DFT results

Crystal & System & Theory & Remark & W-H bond distance [Å] & Shortest W–W bond length [Å] & Length of the longest tungsten–tungsten bond [Å] \\
\hline
pristine W(110) & surface W atom (bonded to H and 10 W; level with the adsorbate-free surface's top heavy atom; one of 7 alike) beside the adsorbed product of the step SiH2* → SiH* + H* (earlier: SiH4 dissociates at its bond to H, then the fragment gives H to the face), coverage 0.88 per nm² & r2SCAN+rVV10 & the product may have lower forms & 2.05 & 2.68 & 3.16 \\